r²SCAN predicts that Zr3Ge3N8 (R3, no. 146) (with the lattice vectors of Zr3Si3N8) has a computed band gap of 2.77 eV.

GGA-PBE gives La2MnFeO6 (P4/mmm, no. 123) a volume of 11.7 Å³/atom.

PBEsol+D3(BJ) gives AuAlTeSe (Pmm2, no. 25) (pressure: 8 GPa) a volume of 19.8 Å³/atom.

vdW-DF-cx gives stannic oxide (I4/m, no. 87) (under uniaxial strain of -0.8% in the [001] direction) an energy relative to the unstrained cell of 0.734 meV/atom and a uniaxial stress, positive in tension of -1.884 GPa.

r²SCAN gives WMoIrCoCu4 (Amm2) (+1% biaxial strain in the (001) plane) a longest distance from Mo to its first shell of neighbours of 2.737 Å and a strain normal to the (001) plane of -1.155 %.

r²SCAN gives In6Mn2PtO8 (Fm-3m, no. 225) a largest spin moment on one atom of 4.360 μB.

GGA-PBEsol predicts that ZrBeSi (P63/mmc, no. 194) (+1.5% (10-10) biaxial strain, out-of-plane dimension fixed) has an energy relative to the unstrained cell of 6.632 meV/atom and a mean in-plane stress, positive in tension of 4.925 GPa.

LDA gives SnGe2N4 (Imma, no. 74) (biaxial ε∥ = -0.75%, (001) plane) a hole mass (harmonic mean over directions) of 0.749 m_e.

PET-OMat-S (machine-learned potential) gives TiMoSi2 (Pmm2) an energy of formation of -0.39 eV/atom.

GGA-PBEsol gives indium niobate (Cmmm, no. 65) (biaxial ε∥ = +2%, (001) plane) a lattice constant a of 6.898 Å, a lattice constant b of 7.119 Å, a lattice constant c of 3.100 Å, a density of 5.928 g/cm³, a mean distance to the nearest neighbour of 2.016 Å and a shortest distance from Nb to its first shell of neighbours of 1.981 Å.

GGA-PBEsol gives YScInN3 (P3m1, no. 156) (remark: doubtful) a hole mass (harmonic mean over directions) of 0.415 m_e.

PBE+U predicts that EuNi10P2 (P4/nmm, no. 129) has a largest spin moment on one atom of 6.640 μB.